Computed values

monoclinic ZrO₂ in P2₁/c, No. 14, gallium–chlorine defect pair (Ga_Zr–Cl_O), charge +1, spin 1/2, on the O site with 3 Zr at a mean 2.09 Å, about C1 symmetry, nucleus: O with 1 Ga at 1.89 Å and 2 Zr at 2.10 to 2.13 Å, 2.72 Å from the atom with the most spin by r²SCAN on HSE06 geometries (remark: this charge is never the stable one) → ¹⁷O nuclear quadrupole coupling e²Qq/h -3.41 MHz, net spin within the atom's Voronoi cell 0.025 electrons
beta-Ga2O3 in C2/m, C on O's site next to a vacancy of O, charge -1, spin 1/2, on the O site with 3 Ga at a mean 1.91 Å and the O site with 4 Ga at a mean 2.01 Å, about Cs symmetry, nucleus: O with 3 Ga at 1.84 to 1.94 Å, 3.27 Å from the atom with the most spin, mean of 2 alike by r²SCAN on HSE06 geometries (remark: this charge is never the stable one) → ¹⁷O nuclear quadrupole coupling e²Qq/h 4.83 MHz, net spin within the atom's Voronoi cell 0.024 electrons
α-quartz SiO2 in P3221, Zr on Si's site next to Zr on Si's site, charge -1, spin 1/2, about C1 symmetry, nucleus: O with 1 Si at 1.59 Å and 1 Zr at 1.97 Å, 4.64 Å from the atom with the most spin by r²SCAN on HSE06 geometries (remark: a lower, rearranged state exists) → ¹⁷O nuclear quadrupole coupling e²Qq/h -2.60 MHz, net spin within the atom's Voronoi cell 0.021 electrons
periclase (MgO), vacancy–lithium defect pair (V_O–Li_Mg), charge 0, spin 1/2, about C4v symmetry, nucleus: O with 6 Mg at 2.09 to 2.13 Å, 2.09 Å from the atom with the most spin, mean of 4 alike by r²SCAN on HSE06 geometries → ¹⁷O nuclear quadrupole coupling e²Qq/h -0.55 MHz, net spin within the atom's Voronoi cell 0.023 electrons
ZrSiO₄ in I4₁/amd, No. 141, vacancy–fluorine defect pair (V_Zr–F_O), charge 0, spin 1/2, about C1 symmetry, nucleus: O with 1 Si at 1.61 Å and 2 Zr at 2.15 to 2.28 Å, 2.72 Å from the atom with the most spin by HSE06 hybrid DFT (remark: this charge is never the stable one; the sign means little, as η is near 1) → ¹⁷O nuclear quadrupole coupling e²Qq/h -2.70 MHz, EFG asymmetry parameter η 0.90
rutile GeO₂, iron substitutional on germanium (Fe_Ge), charge -1, spin 5/2, about D2h symmetry, nucleus: O with 3 Ge at 1.87 to 1.89 Å, 4.37 Å from the atom with the most spin, mean of 2 alike by r²SCAN on HSE06 geometries → ¹⁷O nuclear quadrupole coupling e²Qq/h 7.55 MHz, net spin within the atom's Voronoi cell 0.007 electrons
α-Al₂O₃ in R3̄c, No. 167, mercury substitutional on aluminum (Hg_Al), charge +2, spin 1/2, about C1 symmetry, nucleus: O with 3 Al at 1.92 to 2.10 Å and 1 Hg at 2.05 Å, 2.69 Å from the atom with the most spin by r²SCAN on HSE06 geometries → ¹⁷O nuclear quadrupole coupling e²Qq/h -8.42 MHz, net spin within the atom's Voronoi cell 0.045 electrons
c-In₂O₃, cobalt substitutional on indium (Co_In), charge -1, spin 3/2, on the In site with 6 O at a mean 2.19 Å, about C2 symmetry, nucleus: O with 3 In at 2.11 to 2.19 Å and 1 Co at 2.21 Å, 2.21 Å from the atom with the most spin, mean of 2 alike by r²SCAN on HSE06 geometries → ¹⁷O nuclear quadrupole coupling e²Qq/h -1.40 MHz, net spin within the atom's Voronoi cell 0.043 electrons